Calculated properties

α-cristobalite SiO2(101) with 4.9 single silanols per nm², etch step (*O)2(*S)SiF + H2O(g) → (*O)2SiF(OH) + *SH (H2O breaking the Si-S back bond; S in place of one of the site's O neighbours), 1.63 nm² cell; transition-state theory on HSE06-D3(BJ)//r2SCAN+rVV10 (remark: r2SCAN+rVV10 missed its lab check on barriers); log10 of the rate of crossing the barrier in s⁻¹ (from the gas at 1 Torr, per free site, 25 °C) -16.5; log10 of the rate of crossing the barrier in s⁻¹ (from the gas at 1 Torr, per free site, 250 °C) -8.6; log10 of the rate of crossing the barrier in s⁻¹ (from the gas at 1 Torr, per free site, 600 °C) -4.3; log10 of the rate constant of crossing the barrier in s⁻¹ (from the adsorbed state, 25 °C) -14.8; log10 of the rate constant of crossing the barrier in s⁻¹ (from the adsorbed state, 250 °C) -3.2; log10 of the rate constant of crossing the barrier in s⁻¹ (from the adsorbed state, 600 °C) 2.9
Si(111), with one F on each top Si atom, etch step (*Si)3Si• + C2F6(g) → (*Si)3SiF + CF3(CF2)(g) (the dangling bond taking F from C2F6), 1.15 nm² cell; transition-state theory on HSE06-D3(BJ)//r2SCAN+rVV10 with a ωB97M-V cluster correction (remark: r2SCAN+rVV10 missed its lab check on barriers; semilocal DFT tends to lower or remove radicals' barriers); log10 of the rate of crossing the barrier in s⁻¹ (from the gas at 1 Torr, per free site, 25 °C) -17.8; log10 of the rate of crossing the barrier in s⁻¹ (from the gas at 1 Torr, per free site, 250 °C) -9.0; log10 of the rate of crossing the barrier in s⁻¹ (from the gas at 1 Torr, per free site, 600 °C) -4.1; log10 of the rate constant of crossing the barrier in s⁻¹ (from the adsorbed state, 25 °C) -9.3; log10 of the rate constant of crossing the barrier in s⁻¹ (from the adsorbed state, 250 °C) 0.3